Within RPBE ΔSCF on r²SCAN+rVV10 geometries, a surface Mo atom (bonded to 10 Mo, and to C of the adsorbate; level with the adsorbate-free surface's top heavy atom; one of 2 alike) beside intact adsorbed pyridine on adsorbate-free Mo(110) (surface coverage 0.89 nm⁻²) (remark: its lab check passed, but had no case like this) is found to have a core-level Mo 3d5/2 binding energy (from the Fermi level, calibrated to one measured line) of 227.67 eV and a core-level Mo 3d5/2 binding-energy shift (relative to the substrate's own line) of -0.23 eV.